Compound & Symmetry & Case & Method & Result \\
\hline
tetragonal Ag1 As1 Se2 & P4/mmm & - & GGA-PBE & density of states N(E) averaged over approximately EF ± 0.2 eV 0.445 states/eV per atom \\
tetragonal Hf1 Ru2 Y1 & P4/mmm & (001)-plane biaxial strain: -2.4% & GGA-PBE & density of states N(E) averaged over approximately EF ± 0.2 eV 0.416 states/eV per atom; average Fermi velocity 6.769 10⁵ m/s; mean in-plane normal stress in the tension-positive convention -7.786 GPa \\
rhombohedral Hf3 N4 Nb1 & R-3m & - & GGA-PBE & density of states N(E) averaged over approximately EF ± 0.2 eV 0.341 states/eV per atom \\
NiAs-type MoN & - & under +2.25% shear between [1-100] and [11-20] & GGA-PBEsol & density of states N(E) averaged over approximately EF ± 0.2 eV 0.473 states/eV per atom; average Fermi velocity 6.982 10⁵ m/s; ΔE vs. the undeformed cell 3.200 meV atom⁻¹; shearing stress 4.733 GPa \\